First-principles data

We ran r2SCAN on Ta2WTi2C5 in #156 and found that its calculated density is 10.62 g/cm³, its average nearest-neighbor distance is 2.207 Å, its lattice parameter along the a axis is 3.008 Å, its unit cell dimension c is 13.99 Å and its average distance from the Ti site to its 6 nearest neighbors is 2.221 Å.
When AlGaSb2 in R3m (1 + 1 superlattice) is calculated with r2SCAN, the calculated density is 4.842 g/cm³, the average nearest-neighbor distance is 2.662 Å, the lattice parameter along the a axis is 4.354 Å, the unit cell dimension c is 21.32 Å, the mean bond length at the Ga site for 4-fold coordination is 2.663 Å and the mean bond length at the Al site for 4-fold coordination is 2.669 Å.